First-principles data

Within HSE06 (on a learned potential's structures, which DFT didn't relax again where its forces were small, with any size correction from that potential's own relaxations, and in HSE06's lattice), GaOF (Cmmm, orthorhombic) (ion: Na, by: interstitial, directions: 1) is found to have a migration barrier for interstitial Na along the easiest path, by HSE06 of 0.338 eV.